Compound & System & Method & Seebeck coefficient α for a doping density of 1e+18/cm³ at room temperature [μV K⁻¹] & Seebeck coefficient α for a doping density of 1e+19/cm³ at room temperature [μV K⁻¹] & Seebeck coefficient α for a doping density of 1e+20/cm³ at room temperature [μV K⁻¹] & Seebeck coefficient α for a doping density of 1e+21/cm³ at room temperature [μV K⁻¹] \\
\hline
calcio-olivine (Ca2SiO4) & mobile holes (h⁺) & HSE06 + spin-orbit coupling & 713 & 515 & 317 & 126 \\